Calculated properties

r²SCAN run on SrMg3TiN4 (Cm) finished: square root of the a-axis mean-square displacement of Sr at 298 K = 0.085 Å, r.m.s. amplitude of vibration of strontium parallel to the b axis at 298 K = 0.090 Å, rms vibrational amplitude of strontium in the c direction at 298 K = 0.081 Å, square root of the a-axis mean-square displacement of Mg at 298 K = 0.073 Å, r.m.s. amplitude of vibration of magnesium parallel to the b axis at 298 K = 0.071 Å, rms vibrational amplitude of magnesium in the c direction at 298 K = 0.073 Å